First-principles data

formula, symmetry, theory, remark, heat of formation [eV atom⁻¹]
triclinic In2Br5Cl, P1, SevenNet-l3i5+D3(BJ) (machine-learned potential), -, -1.10
Zr3TiN2, Amm2, PET-MAD-S 1.6 (machine-learned potential), -, -1.41
FeIr7, Fm-3m, LDA, not the ground state; doubtful, -0.01
tetragonal IrNi, P4/mmm, RPA@r²SCAN, -, 0.03